{"formula": "Bi (01-12)/ZnF2 (100)", "xc": "r2SCAN+rVV10 with HSE06 band edges", "remark": "this method failed a lab check: a barrier's change between two metals on one substrate", "ΦBn [eV]": 0.53, "ΦBp [eV]": 5.63}
{"formula": "Ni (001)/GeO2 (110) (rutile type) interface", "xc": "r2SCAN+rVV10 with HSE06 band edges", "ΦBn [eV]": 1.25}
{"formula": "P-3m1 Ta2C(10-10) on P21/c BaO2H2(001)", "xc": "r2SCAN+rVV10 with HSE06 band edges", "remark": "this method failed a lab check: a barrier's change between two metals on one substrate", "ΦBn [eV]": 1.23, "ΦBp [eV]": 5.25}
{"formula": "P-3m1 Ag2BaS2(0001) on C2/m As2Te3(001)", "xc": "r2SCAN+rVV10", "work of separation [J m-2]": 0.54, "shortest nearest-neighbour distance across the interface [Å]": 2.67, "interface dipole potential step ΔV [eV]": 0.26}
{"formula": "YMg (111)/SrMg2N2 (0001)", "xc": "r2SCAN+rVV10 with HSE06 band edges", "remark": "this method failed a lab check: a barrier's change between two metals on one substrate", "ΦBn [eV]": 1.04, "ΦBp [eV]": 1.91}
{"formula": "MnPS3 (001) covered by ZrTe2 (0001)", "xc": "r2SCAN+rVV10", "shortest nearest-neighbour distance across the interface [Å]": 3.64, "interface dipole potential step ΔV [eV]": 0.10}
{"formula": "amorphous In0.7B0.3O1.09N0.27/4H-SiC gate stack", "xc": "DFT (r2SCAN)", "remark": "a learned potential made the glass", "density ρ of the insulating film [g cm⁻³]": 5.589}
{"formula": "Pmmn Ag3Sn(100) on F-43m InSb(110)", "xc": "r2SCAN+rVV10", "remark": "this method failed a lab check: work of separation", "work of separation [J m-2]": 0.83}
{"formula": "CoSi2 contact on Si (111)", "xc": "DFT (r2SCAN)", "interfacial energy [J m-2]": 0.64}
{"formula": "Ti5Ge3 contact on 3C-SiC (110)", "xc": "r2SCAN with HSE06 band edges", "remark": "this method failed its lab check", "ΦBn [eV]": 0.06, "ΦBp [eV]": 2.17}
{"formula": "Mo contact on H-terminated diamond (110)", "xc": "DFT (r2SCAN)", "interfacial energy [J m-2]": 2.07}
{"formula": "monolayer GeSe on Ti(10-10)", "xc": "r2SCAN+rVV10", "remark": "the sheet didn't stay whole", "unrelaxed work of separation W_sep [J m-2]": 4.667, "interlayer spacing at the contact [Å]": 1.46, "work function Φ of the contact [eV]": 3.927, "vacuum-level shift ΔE_vac upon sheet adsorption [eV]": 0.678}